First-principles data

When tetragonal RhSbO4 (No. 109) is calculated with HSE06 (remark: doubtful: it includes the strain energy of another functional's geometry), the ΔHf is -1.23 eV/atom.
We ran WC on monoclinic Ag2In2GeO6 (No. 12) and found that its ΔHf is -1.18 eV/atom.